With MACE-MPA-0+D3(BJ) (machine-learned potential), we obtain for Cs₂VF₂Br₄ (I4/mmm) (remark: doubtful: it relaxed to a cell whose proportions differ from the given one's by over 8%) a cell volume per atom of 32.4 Å³ per atom.
With PBEsol, we obtain for Ge-site Sn in Zn₂GeO₄ (I4₁/amd) (1 in 4) a substitutional energy of 0.69 eV.
With vdW-DF-cx, we obtain for the (0001) face of Ti₄Co₃ (P6₃/m) (10.5 Å film) (remark: doubtful: it includes the strain energy of another functional's geometry) a surface energy σ of 2.64 J/m^2.
With r2SCAN, we obtain for CoNi₅PdSb (I2₁2₁2₁) a near-Fermi-level density of states (DOS, window half-width ≈ 0.4 eV) of 1.022 states/eV per atom, a near-E_F spin polarization of -67.91 % and a maximum local spin moment of 2.168 μB.
Calculations on CaPdP (Pmc2₁) with WC yield a calculated energy band gap of 0.00 eV.
With PBEsol, we obtain for CsAu2As (Cmcm) a m_e* of 0.18 m₀.
Calculations on MnCo₄Al₅ (P4/mmm) with r2SCAN (remark: doubtful) yield a lowest q = 0 optical phonon frequency ν_opt (minus sign if imaginary) of -195.2 cm^-1.
Calculations on the (10-10) face of TaAs (P6₃/mmc) (11.6 Å film) with PBEsol yield a surface energy σ of 1.75 J/m^2.
With r2SCAN+D3(BJ), we obtain for a neutral H interstitial in CaB2SnO6 (R-3) (40-atom cell, from the pure elements) (remark: doubtful: it includes the strain energy of another functional's geometry) a ΔE_f of 2.09 eV.
With HISS, we obtain for MgGa₆Al (P4/mmm) a near-Fermi-level density of states (DOS, window half-width ≈ 0.4 eV) of 0.310 states/eV per atom.
With SOGGA, we obtain for NiAuSn₆ (R-3) a near-Fermi-level density of states (DOS, window half-width ≈ 0.2 eV) of 0.415 states/eV per atom.
Calculations on the (0 0 1) face of Fe₅Co₆Si (Immm) (11.8 Å film) with HSE12s yield an E_vac − E_F of 4.91 eV.